DFT results

When Sc4Co3Ru (P4/mmm) is calculated with DFT-r2SCAN, the shear modulus G is 66 GPa and the tensile modulus is 164 GPa.
When Nd4Pd3Ga (Pmm2) is calculated with isotropic Eliashberg theory in r2SCAN, the isotropic Eliashberg T_c (r2SCAN) is 0.9 K.
We ran DFT-r2SCAN on Fe6CoAl (P4/mmm) and found that its spectral bandwidth of optical hyperbolicity is 0.00 eV, its chroma √(a*² + b*²) is 2, its L* is 79, its a* (CIE 1976 L*a*b*) is -1, its b* component in CIE L*a*b* color space is 2 and its minimum plasma energy over polarizations is 5.38 eV.
When monoclinic As2Se3 (P2_1/c) is calculated with DFT-HSE06, the calculated smallest direct gap is 2.25 eV. In experiments on As2Se3 (phase not stated), the smallest direct gap is 2.2 eV (single crystal, optical absorption and photoconduction).
When HfSnO4 (P2/c) is calculated with DD-r2SCANH with spin-orbit coupling, the calculated band gap E_g is 6.28 eV.
We ran DFT-r2SCAN on a (401)-oriented surface of RuIr2Te6 (C2/m) and found that its surface energy σ is 0.64 J m-2.
We ran r2SCAN+rVV10 on Y3Ge4 (Cmcm) and found that its mean atomic volume is 21.9 Å3/atom.
When CaYIn (P6_3/mmc) is calculated with DFT-r2SCAN, the K_0 is 45 GPa.